Computed values

* H-transfer step from adsorbed RuH2(PF3)2 to the Ru(0001) surface, RuH2(PF3)2* → RuH(PF3)2* + H*: harmonic transition-state theory on rev-vdW-DF2 (remark: this method missed its lab check on barriers; a bond is so stretched that an adsorbate may be little more than its pieces; a ligand is bound by another atom than usual) log10 of the reverse rate constant in s⁻¹ at 300 °C, per site at unit coverages 10.6
* reaction cyclo[CCCHCHCH]* → CCHCHCHC* on Mo(110) precovered with 10.7 O per nm², lateral cell area: 1.12 nm²: harmonic transition-state theory on r²SCAN+rVV10//rev-vdW-DF2 (remark: the same calculation in rev-vdW-DF2 missed its lab check on clean surfaces' barriers; the layer rearranges into a higher form than its reference, and a lower one may exist; the layer has a lower arrangement that the search missed; the barrier may be far too high, as the path may not begin at the reactant's lowest pose) decadic logarithm of the backward rate coefficient in s⁻¹ at 300 °C 0.4